α-quartz silicon dioxide, carbon at the oxygen position complexed with carbon at the silicon position (CO–CSi), charge +1, spin 1/2, about C1 symmetry, nucleus: O with 2 Si at 1.60 to 1.62 Å, 2.79 Å from the atom with the most spin | HSE06 | oxygen-17 hyperfine interaction tensor eigenvalue closest to zero -0.30 MHz | principal component of A(¹⁷O) with the second-largest magnitude -0.51 MHz | largest-magnitude principal value of the ¹⁷O hyperfine tensor -8.43 MHz | A_iso^core(¹⁷O) 1.88 MHz
monoclinic hafnia, aluminum at the hafnium position (AlHf), charge 0, spin 1/2, about C1 symmetry, nucleus: O with 1 Al at 1.93 Å and 2 Hf at 2.02 to 2.04 Å, 2.66 Å from the atom with the most spin | HSE06 (remark: a lower, rearranged state exists) | oxygen-17 hyperfine interaction tensor eigenvalue closest to zero 1.60 MHz | principal component of A(¹⁷O) with the second-largest magnitude 1.69 MHz | largest-magnitude principal value of the ¹⁷O hyperfine tensor -10.3 MHz | A_iso^core(¹⁷O) 3.06 MHz